{"compound": "In3AlAs4 (indium aluminum arsenide)", "space_group": "No. 215", "system": "gold at the indium position, an ordered alloy", "method": "r2SCAN+rVV10", "closest gold–arsenic distance, charge state 0 [Å]": 2.53, "Au off-site displacement, q = 0 [Å]": 0.01, "closest gold–arsenic distance, charge state -1 [Å]": 2.54, "Au off-site displacement, q = -1 [Å]": 0.00, "closest gold–arsenic distance, charge state -2 [Å]": 2.51, "Au off-site displacement, q = -2 [Å]": 0.05}